Computed values

ZrTiGe2 in Amm2 (biaxially strained by +2% in the (001) plane) was studied in PET-MAD-S 1.6 (machine-learned potential), where its total energy per atom referenced to zero strain equals 9.589 meV/atom and its mean in-plane normal stress in the tension-positive convention equals 4.174 GPa.